{"compound": "Ir5Zn3Cr", "space_group": "Imm2, No. 44", "method": "MGGAC", "computed Eg [eV]": 0.0}
{"compound": "PtGe2", "space_group": "Fm-3m, No. 225", "method": "r2SCAN+SOC", "computed Eg [eV]": 0.0, "experiment": "PtGe2 (Pnnm): band gap = 0 eV (metallic, no gap)"}
{"compound": "Ti3Hf2CN4", "space_group": "I4mm, No. 107", "system": "(110) slab, 8.7 Å film", "method": "r2SCAN+SOC", "computed Eg [eV]": 0.0}
{"compound": "KRbSe5", "space_group": "Cm, No. 8", "system": "(010) slab, 12.6 Å film", "method": "HISS", "computed Eg [eV]": 1.9}
{"compound": "SiO2", "space_group": "R32, No. 155", "method": "HSE06@PBE", "computed Eg [eV]": 7.5, "experiment": "SiO2 (phase not stated): band gap = 9.0 eV (300 K)"}
{"compound": "FePdTe4", "space_group": "P2/m", "method": "HSEsol", "computed Eg [eV]": 0.0}
{"compound": "PdCo4", "space_group": "R-3m, No. 166", "system": "(11-20) slab, 7.6 Å film", "method": "HSEsol", "computed Eg [eV]": 0.0}
{"compound": "Ba2CuZn", "space_group": "P63/mmc", "system": "(10-10) surface, 7.7 Å film", "method": "DFT-PBEsol", "computed Eg [eV]": 0.0}